According to PBE0-D3(BJ), the gas-phase reaction TiCp2(NMe2)2 → TiCp2(NMe2) + NMe2 has a Ti-N distance to the leaving ligand in the reactant of 1.970 Å, a total Wiberg-Mayer bond order to the leaving ligand of 0.92, a relaxed force constant of the bond that breaks of 200 N/m, a Bader charge on the leaving ligand in the reactant of -0.51 e and an electronic dissociation energy to unrelaxed fragments of 245 kJ/mol.
According to PBE0-D3(BJ), the gas-phase reaction TiF4(NH3) → TiF4 + NH3 has a Ti-N distance to the leaving ligand in the reactant of 2.300 Å, a total Wiberg-Mayer bond order to the leaving ligand of 0.30, a relaxed force constant of the bond that breaks of 76 N/m, a Bader charge on the leaving ligand in the reactant of 0.10 e and an electronic dissociation energy to unrelaxed fragments of 113 kJ/mol.
At the PBE0-D3(BJ) level, the gas-phase reaction Ti(NH2)(OMe)3 → Ti(OMe)3 + NH2 shows a Ti-N distance to the leaving ligand in the reactant of 1.893 Å, a total Wiberg-Mayer bond order to the leaving ligand of 1.03, a relaxed force constant of the bond that breaks of 325 N/m, a Bader charge on the leaving ligand in the reactant of -0.54 e and an electronic dissociation energy to unrelaxed fragments of 395 kJ/mol.
At the PBE0-D3(BJ) level, the gas-phase reaction Ti(NMe2)3(NiPr2) → Ti(NMe2)3 + NiPr2 shows a Ti-N distance to the leaving ligand in the reactant of 1.904 Å, a total Wiberg-Mayer bond order to the leaving ligand of 0.97, a relaxed force constant of the bond that breaks of 290 N/m, a Bader charge on the leaving ligand in the reactant of -0.51 e and an electronic dissociation energy to unrelaxed fragments of 373 kJ/mol.